With r²SCAN + spin-orbit coupling, we obtain for YGe2TaO8 [I-4m2, #119] a spin-splitting energy ΔE (VB) of 0.00 meV, a spin splitting ΔCB of 17 meV and a k-linear conduction-band spin-splitting coefficient of 0.22 eV Å.

Calculations on NaAuI2 [R-3m, #166] with r²SCAN + spin-orbit coupling yield a spin-splitting energy ΔE (VB) of 0.00 meV, a linear spin-splitting coefficient for holes of 0.00 eV Å, a spin splitting ΔCB of 0.00 meV and a k-linear conduction-band spin-splitting coefficient of 0.00 eV Å.

Calculations on BaCaSn [Pnma, #62] with r²SCAN + spin-orbit coupling yield a spin-splitting energy ΔE (VB) of 0.00 meV, a linear spin-splitting coefficient for holes of 0.00 eV Å, a spin splitting ΔCB of 0.00 meV and a k-linear conduction-band spin-splitting coefficient of 0.00 eV Å.

Calculations on TlH2I [Pmmn, #59] with r²SCAN + spin-orbit coupling yield a spin-splitting energy ΔE (VB) of 0.00 meV, a linear spin-splitting coefficient for holes of 0.00 eV Å, a spin splitting ΔCB of 0.00 meV and a k-linear conduction-band spin-splitting coefficient of 0.00 eV Å.

Calculations on K3Li2IO6 [C2/m, #12] with r²SCAN + spin-orbit coupling yield a spin-splitting energy ΔE (VB) of 0.00 meV, a linear spin-splitting coefficient for holes of 0.00 eV Å, a spin splitting ΔCB of 0.00 meV and a k-linear conduction-band spin-splitting coefficient of 0.00 eV Å.

With r²SCAN + spin-orbit coupling, we obtain for C16H48Si8 [P-1, #2] a spin-splitting energy ΔE (VB) of 0.00 meV, a linear spin-splitting coefficient for holes of 0.00 eV Å, a spin splitting ΔCB of 0.00 meV and a k-linear conduction-band spin-splitting coefficient of 0.00 eV Å.

With r²SCAN + spin-orbit coupling, we obtain for IrI2Cl [C2/m, #12] a spin-splitting energy ΔE (VB) of 0.00 meV, a linear spin-splitting coefficient for holes of 0.00 eV Å, a spin splitting ΔCB of 0.00 meV and a k-linear conduction-band spin-splitting coefficient of 0.00 eV Å.

With r²SCAN + spin-orbit coupling, we obtain for ThBrCl3 [Cmcm, #63] a spin-splitting energy ΔE (VB) of 0.00 meV, a linear spin-splitting coefficient for holes of 0.00 eV Å, a spin splitting ΔCB of 0.00 meV and a k-linear conduction-band spin-splitting coefficient of 0.00 eV Å.

Calculations on Cu2WSe4 [I-42m] with r²SCAN + spin-orbit coupling yield a spin-splitting energy ΔE (VB) of 0.00 meV, a linear spin-splitting coefficient for holes of 0.09 eV Å, a spin splitting ΔCB of 39 meV and a k-linear conduction-band spin-splitting coefficient of 0.47 eV Å.

With r²SCAN + spin-orbit coupling, we obtain for C30H34O8 [C2, #5] a spin-splitting energy ΔE (VB) of 0.00 meV and a spin splitting ΔCB of 0.00 meV.

Calculations on C13H13F2NO5 [P-1, #2] with r²SCAN + spin-orbit coupling yield a spin-splitting energy ΔE (VB) of 0.00 meV, a linear spin-splitting coefficient for holes of 0.00 eV Å, a spin splitting ΔCB of 0.00 meV and a k-linear conduction-band spin-splitting coefficient of 0.00 eV Å.

With r²SCAN + spin-orbit coupling, we obtain for PbO [Imm2, #44] a spin-splitting energy ΔE (VB) of 60 meV, a spin splitting ΔCB of 19 meV and a k-linear conduction-band spin-splitting coefficient of 0.51 eV Å.